Computed values

Crystal & Symmetry & Method & Remark & Energy of mixing from Sr2TlTaO6 and Ba2TlTaO6 in the Fm-3m structure [meV/atom] \\
\hline
BaSrTlTaO$_6$ & No. 216 & HSEsol & doubtful: the cell and its end members may not have kept one structure & 2.560 \\